DFT results

As vacancy near the interface of Al2O3 on As-terminated In0.5Ga0.5As(001), distance into In0.5Ga0.5As from interface 1 of 9.7 Å, interface 1 being the upper (001) face of In0.5Ga0.5As with As termination, against Al2O3, neighbours 2 Ga + 2 In by TASK (remark: one site in one model; a metastable level in HSE06; not converged with the cell's size; the same calculation in HSE06 missed its lab check) → transition level above valence band of In0.5Ga0.5As (0/-1) 0.64 eV